Calculated properties

Task: estimate the r2SCAN result for the (010) surface of HfCoSi (Pnma) (7.6 Å film).
Answer: mean distance to the nearest neighbour 2.384 Å, distance between the film's outermost nuclei 6.061 Å and shortest distance between two atoms 2.216 Å